DFT results

When TaWMo (010) [Fmm2] (slab thickness = 11.5 Å) is calculated with EAM (force field), the E_surf is 2.3 J m⁻².

When tantalum pentoxide (010) [Pmmn] (slab thickness = 19.7 Å) is calculated with PBE, the mean nearest-neighbour (NN) spacing is 1.933 Å, the vertical distance between the film's topmost and bottommost nuclei is 17.65 Å and the shortest interatomic distance is 1.893 Å.

We ran PBEsol+D3(BJ) on Al3PAsSb [P3m1] and found that its calculated widest band gap in the vicinity of the Fermi level is 0.449 eV and its calculated electronic gap between occupied and empty levels is 0.449 eV.

When AuCrO2 (11-20) [R-3m] (slab thickness = 6.1 Å) is calculated with vdW-DF-C09, the maximum site-projected spin moment is 2.864 μB.

We ran PET-OMat-S (machine-learned potential) on NbMn (10-10) [R-3m] (slab thickness = 4.3 Å) and found that its E_surf is 1.8 J m⁻².

When substitutional Ga on the Ge site (site 6 of 7) in ordered Sn0.125Ge0.875 [R3m] (sublattice concentration 1/28) is calculated with r²SCAN, the substitution energy is -0.1 eV.

We ran PBE on MnP-type platinum monogermanide (100) (slab thickness = 8.7 Å) and found that its vacuum work function is 4.8 eV.

When ScVAl2 (110) [Pmmm] (slab thickness = 6.9 Å) is calculated with PBE, the vacuum work function is 4.0 eV.